- SrAl₂Si₂ (space group P3̄m1): r²SCAN enthalpy of formation -0.4 eV atom⁻¹
- CaHfS₃ (calcium hafnium sulfide) (space group Cmcm): GGA-PBEsol enthalpy of formation -1.8 eV atom⁻¹
- K₂LuScS₄ (space group P2/m): HSE enthalpy of formation -2.0 eV atom⁻¹
- RbNaNb₂O₆ (space group Amm2): r²SCAN enthalpy of formation -2.7 eV atom⁻¹
- AcAgBi₂ (space group I4/mmm): r²SCAN enthalpy of formation -0.7 eV atom⁻¹
- KCdSb (space group P4/nmm): r²SCAN enthalpy of formation -0.5 eV atom⁻¹
- alpha-PbO2-type GeO2 (space group Pbcn): r²SCAN enthalpy of formation -1.8 eV atom⁻¹ [experiment: GeO2 (hexagonal, P3121): formation enthalpy -558.35 kJ/mol, or -1.929 eV/atom (298 K)]
- YIrH₃ (space group Pm3̄m): GGA-PBEsol enthalpy of formation -0.6 eV atom⁻¹
- Ga₂TiF₆ (space group R3m): GGA-PBEsol enthalpy of formation -2.6 eV atom⁻¹
- LiAuS (space group Cmcm): vdW-DF-cx enthalpy of formation -0.6 eV atom⁻¹
- CaTiOF₄ (space group C2/c): r²SCAN enthalpy of formation -3.8 eV atom⁻¹
- SrZnAsP (space group P2₁/m): r2SCAN+rVV10 enthalpy of formation -0.8 eV atom⁻¹